First-principles data

formula	space group	case	theory	theoretical bandgap [eV]	measured
MgTiB4	Pmmm	-	DFT (PBEsol)	0.0	-
WReSeTe3	P3m1	-	DFT (PBE)	0.0	-
InGaTe2	-	2D form	HSE03	2.0	-
VHfCN	I-4m2	fixed TiHfCN cell	MS2	0.0	-
PtSO	R3m	-	DFT-LDA	1.1	-
LiCl	Fm-3m	fixed LiBr cell	DFT (PBE)	5.5	unstrained LiCl (Fm-3m): band gap 9.33 eV
layered LiCoO2	R-3m	+3% biaxial strain in the (0001) plane, other dimensions held	HSE06 hybrid DFT	4.0	-
InGa2AlS6	Cm	-	DFT (PBEsol)	1.1	-
Sn2GeC	Pmm2	-	PBE+SOC	0.0	-
Bi2Sr2MgCu2O8	I4/mmm	at 6 GPa	PBE+D3(BJ)	0.0	-
ScInN2	R-3m	4 GPa	HSE06 hybrid DFT	3.1	-
Sc2GeSb2Se7	P-3m1	(0001) biaxial strain, ε = -0.75%	HSE06 hybrid DFT	0.7	-
Hf3Zr5N8	P-6m2	-	DFT-LDA	0.0	-
W2NiCuAl4	P4/mmm	-0.8% biaxial strain in the (001) plane	WC	0.0	-
hexagonal GeSb4Te7	-	-	DFT-LDA	0.0	GeSb4Te7 (amorphous): optical gap 0.5 eV (film, optical transmission)
Be2Ir4GaAl	R-3m	(0001) biaxial strain, ε = +0.8%	DFT-LDA	0.0	-